| compound | symmetry | system | functional | remark | result |
|---|---|---|---|---|---|
| bare Cu(111) | - | reaction [C8H17S]* + Ru(EtCp)2 → EtCp* + [C8H17S]Ru(EtCp) (Ru(EtCp)2 = bis(ethylcyclopentadienyl)ruthenium) at a full inhibitor layer of 1-octanethiol (bound by OctSH → C8H17S* + ½ H2; 6.1 per nm²), 1.48 nm² cell | r2SCAN+rVV10 | not checked against measurements; an inhibitor lifts off the surface, over an unknown barrier; from a constrained structure, not a true saddle | ΔE‡ relative to the separated reactants 8.32 eV; reaction barrier from the adsorbed state 8.77 eV |
| amorphous In-Ga-Zn oxide (In:Ga:Zn = 2:2:1) | - | O atom (bonded to 2 In and 2 Ga at 1.89 to 2.39 Å), defect-free, quenched sample 2 | r2SCAN meta-GGA | such values missed their lab check; a learned potential made the glass | nuclear quadrupole coupling constant C_Q of ¹⁷O 2.81 MHz; asymmetry ηQ of the quadrupole coupling tensor 0.78 |
| amorphous In-Ga-Zn-O (In:Ga:Zn = 4:1:1) | - | O atom (bonded to 1 In, 1 Ga and 1 Zn; 3.13 Å from the defect) at interstitial H (charge +1; as a hydroxyl; nearest metals Ga at 2.4 Å, In at 2.7 Å, In at 2.7 Å, Ga at 2.9 Å and Ga at 3.1 Å) | r2SCAN meta-GGA | such values missed their lab check; a learned potential made the glass | nuclear quadrupole coupling constant C_Q of ¹⁷O 4.53 MHz; asymmetry ηQ of the quadrupole coupling tensor 0.42 |
| H2S adsorbed on bare β-Ga2O3(010) | - | coverage 0.73 per nm², intact | ωB97M-V//r2SCAN+rVV10 | not checked against measurements; the surface is metastable, as it has a lower form; at best metastable, as a reacted form is lower in r2SCAN+rVV10 | ΔE_ads (negative means binding) -0.90 eV |
| Al/Rh-terminated RhAl(110) with adsorbed CCN | - | - | rev-vdW-DF2 | - | net adsorbate charge (Bader partitioning of the electron density) -1.54 e; change in work function due to adsorption of one adsorbate per 1.01 nm² 1.12 eV; highest harmonic wavenumber of the adsorbate 2132 cm^-1 |
| an O vacancy near the interface of HfO2/SiO2 on Si(001) | - | 1.6 Å into the amorphous HfO2 from interface 2, the first interface of SiO2 with HfO2, at a site bonded to 3 Hf, Fermi level at the VBM of Si, against O2 molecules | r2SCAN meta-GGA | one site in one model; the defect moves or rebonds away from this site; a lower structure may be missing; not checked against measurements | formation energy (q = +2) 3.37 eV |
| electron-attachment-induced cleavage of vapor-phase TiCl2Br into neutral TiClBr and the atomic chlorine anion | - | - | CCSD(T)//ωB97X-D3(BJ) | not checked against measurements | reaction threshold energy from thermochemistry at 0 K 1.01 eV |
| decomposition of adsorbed cyclo[CH2CH2CHCHCH] to adsorbed cyclopentadiene and an adsorbed hydrogen atom on the Al/Sc-terminated (111) face of Al3Sc | - | - | rev-vdW-DF2 | this method missed its lab check | energy barrier for the surface reaction from the adsorbed initial state 0.38 eV |
| the gas-phase abstraction GeCl4 + SiCl3 → GeCl3 + SiCl4 | - | - | ωB97X-D3(BJ) | - | new Si–Cl bond length in the second product 2.02 Å; MBO of the newly formed Si–Cl bond in product 2 1.25; charge on the silicon centre in the second product by Hirshfeld partitioning 0.34 e |
| Ir adatom on Ir(1 ML)/Rh(111), pseudomorphic | - | - | DFT (PBEsol) | the added element's arrangement is assumed | nearest-neighbor Ir distance at the saddle point of the minimum-barrier hop 2.39 Å; hTS of the easiest hop (zero at the clean surface's outermost atom) 1.91 Å; atoms-in-molecules (AIM) charge at the saddle point of the minimum-barrier hop -0.04 e; magnitude of the adatom's Hirshfeld magnetic moment (spin only) at the easiest hop's transition state 0.00 μ_B |
| hydroxylated hexagonal La2O3(0001), with 10.0 OH per nm² | - | reaction O-H* + O-Hf(C5H5)(NMe2)2* → (O)2Hf(C5H5)(NMe2)* + HNMe2 (later ligand exchange; following O-H* + HfCp(NMe2)3 → O-Hf(C5H5)(NMe2)2* + HNMe2; the grafted Hf is bonded to one O and one OH of the surface), 1.20 nm² cell | transition-state theory on RPBE//r2SCAN+rVV10 | r2SCAN+rVV10 missed its lab check on barriers; the products lie above the transition state | log10(k/s⁻¹) at 100 °C 10.1; log10(k/s⁻¹) at 200 °C 10.7; log10(k/s⁻¹) at 300 °C 11.1; log10(k/s⁻¹) at 400 °C 11.3 |
| transition state of the gas-phase reaction Ru(C2H5)Cp(CO) + C6H5OH → RuH(OC6H5)(C2H5)Cp(CO) | - | singlet path; second reactant: a molecular model of a phenolic hydroxyl; surface modeled: an oxidised carbon mask, or a resist | ωB97X-D3(BJ) | - | unsigned imaginary frequency νi 1074 cm^-1; q_Hirshfeld (first reactant fragment) 0.22 e |
| amorphous gallium-zinc oxide (1:1 Ga:Zn) | - | Zn atom (neighbours O at 1.93, 1.94, 1.95 and 2.05 Å; nearest metal Zn at 2.86 Å; 5.04 Å from the defect) at an O vacancy (charge +1; the missing O was bonded to 2 Ga and 1 Zn; nearest metals Ga at 1.8 Å, Zn at 2.1 Å, Ga at 2.6 Å, Zn at 3.2 Å and Ga at 3.5 Å) | r2SCAN meta-GGA | a learned potential made the glass; this form is never the stable one in HSE06 | s-projected atomic spin population (PAW sphere) 0.003 electrons; p-orbital spin population in the atom's PAW sphere 0.004 electrons; d-orbital spin population in the atom's PAW sphere 0.004 electrons |
| clean Cu(111) vs. amorphous SiO2 with 4.1 OH/nm² | - | initial uptake of HfI4 after the inhibitor butanethiol (100 Pa; a layer with a one-molecule gap in each cell wherever it stays), precursor at 10 Pa | transition-state theory on optB88-vdW//r2SCAN+rVV10 (no better than guessing on published processes) | r2SCAN+rVV10 missed its lab check on sticking probabilities; first steps on ideal surfaces, not a film's selectivity; one patch of a glass that a learned potential made; the limits are for a further step that takes 1 s or no time; the reference surface relaxed to a lower form; the slab has a lower form; this approach missed its lab check on selectivity; uptake on Cu(111) is rough | lower bound on the uptake rate on Cu(111) relative to that on SiO2 at 150 °C, as log10 -19.6; lower bound on the uptake rate on Cu(111) relative to that on SiO2 at 250 °C, as log10 -19.1; upper limit of the common logarithm of the uptake rate on Cu(111) divided by that on SiO2, 150 °C -12.6; upper limit of the common logarithm of the uptake rate on Cu(111) divided by that on SiO2, 250 °C -11.3 |
| reaction of [Ge(OH)5]⁻ with C2H2O4 in water to give [Ge(C2O4)(OH)3(H2O)]⁻ and H2O | - | ligand, in any protonation state: oxalate | PBE0-D3(BJ)/SMD//B3LYP-D4 with no outer waters | not checked against measurements, and ωB97M-V/SMD's mean absolute error on binding constants is 8.1 log units | decadic logarithm of Keq at 25 °C 12.0 |
| interstitial oxygen near the Si4O5N2/Si(001) heterointerface | - | 0.9 Å into the Si from interface 2, bonded to 2 Si at charge 0 | TASK | one site in one model; shallow levels aren't counted | stable defect charge state q from VBM to CBM of Si 0.00 e |
| α-quartz GeO2 | P3121 | vacancy of Ge, charge -3, spin 1/2, about C1 symmetry, nucleus: O with 1 Ge at 1.77 Å, with the most spin | HSE06 hybrid DFT | this charge is never the stable one | p-orbital spin population in the atom's PAW sphere 0.747 electrons |
| decomposition of adsorbed Mo(N(CH3)2)2 to adsorbed Mo(N(CH3)2) and adsorbed N(CH3)2 on the (110) surface of molybdenum | - | - | RPBE//rev-vdW-DF2 | - | energy barrier for the surface reaction from the adsorbed initial state 1.04 eV |
| Si3Ge (space group P-4m2) in which In replaces 2.08% of the Si atoms (7.5×10²⁰ cm⁻³) | - | ordered alloy, periodic array of neutral dopants, site beside 2 Si and 2 Ge, at the undoped r2SCAN lattice, site symmetry mm2, no spin-orbit coupling | LAK on r2SCAN geometries | not checked against measurements; another form is close in energy, and other methods may prefer it | Ev(doped) − Ev(undoped) for the lowest sublevel of the split edge 0.145 eV; spectral weight carried by the lowest component of the split valence band maximum 45 %; energy of the second-lowest VBM-derived level in the doped crystal relative to the undoped VBM 0.204 eV; spectral weight carried by the second-lowest component of the split valence band maximum 42 % |
| cubic scandia | - | Ge at the Sc position, on the 8a site with 6 O neighbours at a mean 2.12 Å | r2SCAN with HSE06 band edges | this method missed its lab check | highest stable defect charge state 1 e; minimum stable charge state -1 e |
| reaction HCl* → Cl* + H* on Si-terminated C54-TiSi2(111) precovered with 10.3 Cl per nm² | - | 1.36 nm² cell | r2SCAN+rVV10//rev-vdW-DF2 | the same calculation in rev-vdW-DF2 missed its lab check on clean surfaces' barriers; the layer has a lower arrangement that the search missed; the surface itself rearranges; counts from the reactant's rearranged layer; may include a further rebuilding of the surface; the saddle is mainly another motion than the bond's breaking | ETS − E(gas-phase reactant) 0.46 eV; difference in gas-referenced transition-state energy between the covered and clean surfaces (covered − clean) 0.61 eV |
| free pair of neutral zinc and yttrium atoms | - | lowest electronic state found | scalar-relativistic r2SCAN | - | HOMO energy at 0.25 Å -4.12 eV; HOMO energy at 0.3 Å -4.36 eV; HOMO energy at 0.35 Å -4.29 eV; HOMO energy at 0.4 Å -3.16 eV; HOMO energy at 0.45 Å -2.52 eV; HOMO energy at 0.5 Å -3.39 eV |
| hydroxylated α-cristobalite SiO2(101) (single silanols, 4.9 OH/nm²) | - | surface O atom (bonded to Si, and to Zr of the adsorbate; 0.3 Å below the adsorbate-free surface's top heavy atom) beside the adsorbed product of the step O-Zr(C5H5)(NMe2)2* + NH3 → O-Zr(C5H5)(NH2)(NMe2)* + HNMe2 (earlier: ZrCp(NMe2)3 binds at O-H and loses NMe2 as HNMe2), coverage 0.61 per nm² | r2SCAN ΔSCF on r2SCAN+rVV10 geometries | its lab check passed, but had no case like this; the product may have lower forms | O 1s core ionization energy (relative to the vacuum level of the surface with no adsorbate, calibrated using one experimental peak) 536.44 eV; O 1s BE shift from the substrate signal -1.54 eV; O 1s BE shift from the substrate line (initial-state part only) -0.78 eV; final-state relaxation term in BE(O 1s) − BE(substrate O 1s) -0.76 eV |
| Σ3 (110) twist grain boundary in CsCl-type IrAl | - | - | LAK + Landauer transport | the same calculation in r2SCAN missed its lab check on pure metals' clean boundaries | RA 16.2 fΩ m²; average reflection probability R 82.0 %; areal Landauer conductance 0.05070 ×10¹⁵ S/m² |